Simulation summary

HSE gives V_O near the a-ZrO₂/a-Al₂O₃ interface (5.4 Å into the amorphous ZrO2 from interface 1) (remark: one site in one model; a metastable level; this method missed its lab check) a thermodynamic transition level ε(+1/0) relative to the valence band maximum of amorphous ZrO₂ of 4.01 eV.